| compound | space group | case | theory | remark | result |
|---|---|---|---|---|---|
| SrAg3Ga2 | C2/m | - | mTASK | - | DOS within ~0.4 eV of E_F 0.373 states/eV per atom |
| orthorhombic Ti4Hf2Ir4Co2Al3Ga | Fmm2 | - | r²SCAN | - | DOS within ~0.4 eV of E_F 0.660 states/eV per atom; energy relative to the composition-weighted average of Ti2HfIr2CoAl2 and Ti2HfIr2CoGa2 in their P-4m2 forms 1.510 meV per atom |
| monoclinic HfSeTe | P2/m | - | r2SCAN+D3(BJ) | - | DOS within ~0.4 eV of E_F 0.126 states/eV per atom |
| tetragonal Au2AgAl | P4/mmm | neutral Ag-on-Au antisite, supercell size: 32 atoms | GGA-PBEsol | - | DOS within ~0.4 eV of E_F 0.288 states/eV per atom |
| tetragonal BaIr4Ge6 | I-42m | neutral Ir monovacancy, supercell size: 33 atoms | MS1 | - | DOS within ~0.4 eV of E_F 0.310 states/eV per atom |
| orthorhombic Zr3Ni4Si4 | Immm | Ti atom occupying a Zr lattice site (12-fold site), site fraction 1/9 | r2SCAN+rVV10 | - | DOS within ~0.4 eV of E_F 0.390 states/eV per atom |
| monoclinic Sc4PSe2S | P2/m | neutral S self-interstitial, supercell size: 32 atoms | GGA-PBEsol | - | DOS within ~0.4 eV of E_F 0.408 states/eV per atom |
| monoclinic TiPd7 | C2/m | Ni atom occupying a Pd lattice site (next to 12 Pd), site fraction 1/28 | GGA-PBEsol | doubtful: it relaxed to a cell whose proportions differ from the given one's by over 8% | DOS within ~0.4 eV of E_F 0.927 states/eV per atom; spin polarisation near the Fermi level -5.42 %; total spin moment per cell 0.812 μB; maximum spin magnetic moment on a single atom 0.454 μB |
| cubic TiV3 | Fm-3m | Hf atom occupying a Ti lattice site, site fraction 1/8 | GGA-PBEsol | - | DOS within ~0.4 eV of E_F 1.748 states/eV per atom |
| orthorhombic Mg2YAg | Cmcm | - | HSE | - | DOS within ~0.4 eV of E_F 0.515 states/eV per atom |
| trigonal ScFe8Al3 | P3m1 | neutral Fe monovacancy (site 1 of 4), supercell size: 36 atoms | GGA-PBEsol | doubtful | DOS within ~0.4 eV of E_F 1.018 states/eV per atom; spin polarisation near the Fermi level -0.97 %; total spin moment per cell 21.74 μB; maximum spin magnetic moment on a single atom 1.580 μB |
| tetragonal MgHf2Zr | P4mm | In atom occupying a Mg lattice site, site fraction 1/9 | optB86b-vdW | - | DOS within ~0.4 eV of E_F 0.933 states/eV per atom |
| rhombohedral Ta4W3 | R-3m | Nb atom occupying a Ta lattice site (next to 5 Ta and 3 W), site fraction 1/16 | HISS | - | DOS within ~0.4 eV of E_F 0.672 states/eV per atom |
| tetragonal Ti2Ni9Zn | P4/mmm | - | r²SCAN | doubtful | DOS within ~0.4 eV of E_F 0.599 states/eV per atom |
| Ru2CoAl3 | P4/nmm | neutral Ru-on-Al antisite (8-fold site), 24-atom cell | r2SCAN+rVV10 | - | DOS within ~0.4 eV of E_F 0.488 states/eV per atom; spin polarisation near the Fermi level 1.17 %; maximum spin magnetic moment on a single atom 1.323 μB |
| rhombohedral Zn2SbNi3O8 | R-3m | Au atom occupying a Zn lattice site, site fraction 1/4 | HSE | not the ground state | DOS within ~0.4 eV of E_F 0.125 states/eV per atom; spin polarisation near the Fermi level 100 %; total spin moment per cell 9 μB; maximum spin magnetic moment on a single atom 1.573 μB |
| tetragonal Pt3CuAl2 | P4/mmm | - | optB88-vdW | - | DOS within ~0.4 eV of E_F 0.316 states/eV per atom |
| orthorhombic Ca3MgAg2Tl6Al3 | F222 | - | GGA-PBEsol | - | DOS within ~0.4 eV of E_F 0.331 states/eV per atom |
| Pd2CuAl | I4/mmm | Fe substituting for Pd, 10% Fe | r²SCAN | - | DOS within ~0.4 eV of E_F 0.334 states/eV per atom; spin polarisation near the Fermi level -24.11 %; total spin moment per cell 2.334 μB; maximum spin magnetic moment on a single atom 2.691 μB |
| trigonal Zr2TiMo3N6 | P312 | - | HISS | - | DOS within ~0.4 eV of E_F 0.245 states/eV per atom |
| tetragonal WMo | P4/nmm | neutral H interstitial defect, supercell size: 32 atoms | r²SCAN | - | DOS within ~0.4 eV of E_F 0.538 states/eV per atom |
| C40 TaSi2 | - | - | WC | - | DOS within ~0.4 eV of E_F 0.302 states/eV per atom |
| Hf2AlGe4 | P-4m2 | - | HSE | - | DOS within ~0.4 eV of E_F 0.225 states/eV per atom |
| tetragonal SrAu2Zn2 | I4/mmm | - | r²SCAN | - | DOS within ~0.4 eV of E_F 0.391 states/eV per atom |